DFT results

DFT-PBEsol run on cubic Mg2AlTaO6 (Fm-3m) finished: calculated density = 5.390 g/cm³, mean NN distance = 2.018 Å, a-axis lattice constant = 7.574 Å, ⟨dNN⟩ (Mg site, 12-fold coordination) = 2.678 Å
DFT-PBE run on monoclinic Hf2CN (Cm) finished: calculated density = 13.12 g/cm³, mean NN distance = 2.275 Å, a-axis lattice constant = 10.77 Å, unit-cell edge length b = 3.250 Å, unit-cell parameter c = 9.187 Å, cell angle beta (conventional cell) = 115.3 °
PBE+D3(BJ) run on CdI2-type HfSe2 finished: calculated density = 7.690 g/cm³, mean NN distance = 2.666 Å, a-axis lattice constant = 3.714 Å, unit-cell parameter c = 6.082 Å, ⟨dNN⟩ (Se site, 3-fold coordination) = 2.666 Å [measured: density 7.46 g/cm³, a = 3.748, c = 6.159 Å (octahedral coordination)]
DFT-PBEsol run on AgSbSe2 (P3m1) finished: calculated density = 5.577 g/cm³, mean NN distance = 2.596 Å, a-axis lattice constant = 4.675 Å, unit-cell parameter c = 6.097 Å, ⟨dNN⟩ (Ag site, 5-fold coordination) = 2.861 Å [measured: AgSbSe2 (halite, Fm-3m): density 6.6 g/cm³]
DFT-PBE run on monoclinic GeC2O6 (C2) finished: calculated density = 3.833 g/cm³, mean NN distance = 1.428 Å, a-axis lattice constant = 8.197 Å, unit-cell edge length b = 4.125 Å, unit-cell parameter c = 4.937 Å, cell angle beta (conventional cell) = 91.29 °
DFT-PBE run on orthorhombic BaSr2Zr3O9 (Cmmm) finished: calculated density = 5.475 g/cm³, mean NN distance = 2.256 Å, a-axis lattice constant = 5.937 Å, unit-cell edge length b = 17.79 Å, unit-cell parameter c = 4.195 Å, ⟨dNN⟩ (Zr site, 6-fold coordination) = 2.098 Å
DFT-PBEsol run on D023 TiAl3 finished: calculated density = 3.466 g/cm³, mean NN distance = 2.734 Å, a-axis lattice constant = 3.865 Å, unit-cell parameter c = 16.52 Å, ⟨dNN⟩ (Ti site, 12-fold coordination) = 2.798 Å [measured: a = 5.435, c = 8.591 Å (TiAl3 type, face-centred tetragonal cell); TiAl3 (D0_22, I4/mmm): density 3.45 g/cm³]
DFT-PBE run on Ga2InN3 (Immm) finished: calculated density = 7.508 g/cm³, mean NN distance = 2.139 Å, a-axis lattice constant = 3.115 Å, unit-cell edge length b = 4.470 Å, unit-cell parameter c = 9.415 Å, ⟨dNN⟩ (Ga site, 6-fold coordination) = 2.188 Å
DFT (r2SCAN) run on La5Sb3 (P63/mcm) finished: calculated density = 6.630 g/cm³, mean NN distance = 3.259 Å, a-axis lattice constant = 9.575 Å, unit-cell parameter c = 6.686 Å, ⟨dNN⟩ (Sb site, 11-fold coordination) = 3.526 Å [measured: a = 9.42, c = 6.62 Å (D8_8)]
DFT (r2SCAN) run on PbSnO3 (P4mm) finished: calculated density = 9.016 g/cm³, mean NN distance = 2.143 Å, a-axis lattice constant = 4.086 Å, ⟨dNN⟩ (Sn site, 5-fold coordination) = 2.046 Å [measured: PbSnO3 (phase not stated): density 8.1 g/cm³]
rev-vdW-DF2 run on orthorhombic Ni2OSI2 (Pmm2) finished: calculated density = 5.508 g/cm³, mean NN distance = 2.348 Å, a-axis lattice constant = 3.552 Å, unit-cell edge length b = 4.014 Å, unit-cell parameter c = 8.865 Å, ⟨dNN⟩ (I site, 2-fold coordination) = 3.095 Å
DFT-PBE run on c-BP, biaxially strained by +2.25% in the (001) plane finished: calculated density = 2.849 g/cm³, mean NN distance = 1.993 Å, smallest first-neighbour distance of boron = 1.993 Å, maximum first-shell bond length around boron = 1.993 Å, strain along the (001) plane normal = -0.970 % [measured: unstrained BP (cubic, F-43m): density 2.97 g/cm³ (theoretical density)]
DFT-PBEsol run on monoclinic In2TlAlSbAs3 (Cm) finished: calculated density = 5.838 g/cm³, mean NN distance = 2.589 Å, a-axis lattice constant = 14.31 Å, unit-cell edge length b = 4.328 Å, unit-cell parameter c = 7.526 Å, cell angle beta (conventional cell) = 99.86 °
DFT-PBE run on zinc-blende ZnSe (F-43m), biaxially strained by +1% in the (001) plane finished: calculated density = 5.050 g/cm³, mean NN distance = 2.489 Å, smallest first-neighbour distance of selenium = 2.489 Å, maximum first-shell bond length around selenium = 2.489 Å [measured: unstrained ZnSe (F-43m): density 5.27 g/cm³ (Irtran 4)]
DFT (r2SCAN) run on hexagonal Cr3Pt (P63/mmc) finished: calculated density = 11.63 g/cm³, mean NN distance = 2.456 Å, a-axis lattice constant = 5.364 Å, unit-cell parameter c = 4.025 Å, minimum pair distance r_min around Pt sites = 2.644 Å
DFT-PBEsol run on Eu3Pd4In4 (I-43m) finished: calculated density = 8.427 g/cm³, mean NN distance = 2.751 Å, a-axis lattice constant = 8.085 Å, ⟨dNN⟩ (Pd site, 7-fold coordination) = 2.730 Å
DFT-PBEsol run on hexagonal LiCdSn (P63/mmc) finished: calculated density = 6.031 g/cm³, mean NN distance = 2.932 Å, a-axis lattice constant = 4.825 Å, unit-cell parameter c = 6.503 Å, ⟨dNN⟩ (Cd site, 11-fold coordination) = 3.110 Å
DFT-PBEsol run on PtTiSi2 (Pmn21) finished: calculated density = 8.212 g/cm³, mean NN distance = 2.511 Å, a-axis lattice constant = 3.545 Å, unit-cell edge length b = 5.467 Å, unit-cell parameter c = 6.242 Å, ⟨dNN⟩ (Ti site, 10-fold coordination) = 2.694 Å
DFT-PBE run on rock-salt NbC (Fm-3m), -0.8% biaxial strain in the (001) plane finished: calculated density = 7.837 g/cm³, mean NN distance = 2.223 Å, smallest first-neighbour distance of niobium = 2.223 Å, maximum first-shell bond length around niobium = 2.248 Å, strain along the (001) plane normal = 0.305 % [measured: unstrained NbC (fcc, Fm-3m): density 7.8 g/cm³ (pyrolytic deposit)]
DFT-PBEsol run on tetragonal Ta2O5 (I4/mmm) finished: calculated density = 5.576 g/cm³, mean NN distance = 1.906 Å, a-axis lattice constant = 5.241 Å, unit-cell parameter c = 9.583 Å, minimum pair distance r_min around Ta sites = 1.884 Å [measured: Ta2O5 (phase not stated): density 8.24 g/cm³]
DFT-PBEsol run on TaVSe5 (C2/m) finished: calculated density = 4.146 g/cm³, mean NN distance = 2.358 Å, a-axis lattice constant = 13.25 Å, unit-cell edge length b = 7.083 Å, unit-cell parameter c = 12.04 Å, cell angle beta (conventional cell) = 117.3 °
DFT-PBE run on rock-salt GaN (Fm-3m), -3% biaxial strain in the (001) plane finished: calculated density = 7.334 g/cm³, mean NN distance = 2.073 Å, smallest first-neighbour distance of gallium = 2.073 Å, maximum first-shell bond length around gallium = 2.207 Å, strain along the (001) plane normal = 3.285 % [measured: unstrained GaN (zincblende, wurtzite): density 6.1 g/cm³ (300 K)]
DFT-PBEsol run on hexagonal TaCu (P-6m2) finished: calculated density = 13.50 g/cm³, mean NN distance = 2.762 Å, a-axis lattice constant = 2.762 Å, unit-cell parameter c = 4.554 Å, ⟨dNN⟩ (Ta site, 12-fold coordination) = 2.771 Å
DFT-PBE run on tetragonal SrCaZrTiO6 (P4/n) finished: calculated density = 4.708 g/cm³, mean NN distance = 2.094 Å, a-axis lattice constant = 5.615 Å, unit-cell parameter c = 8.116 Å